DFT results

DFT-PBEsol gives Mg5 O7 Zn2 (C2/m) (uniaxial strain ε = +3% along [010]) a calculated band gap Eg of 2.93 eV.